amorphous InGaZnO4 with a low mass density of 5.53 g cm⁻³, O atom (bonded to 2 In, 1 Ga and 1 Zn; 2.94 Å from the defect) at an O vacancy holding two H (charge +2; as one H on metal and a hydroxyl; the missing O was bonded to 2 In and 2 Zn; nearest metals In at 1.9 Å, In at 2.1 Å, Zn at 2.4 Å, Zn at 3.1 Å and Ga at 3.6 Å) | LAK on r²SCAN geometries (remark: such values missed their lab check; a learned potential made the glass; the sign means little, as η is near 1) | quadrupole coupling C_Q of ¹⁷O 2.68 MHz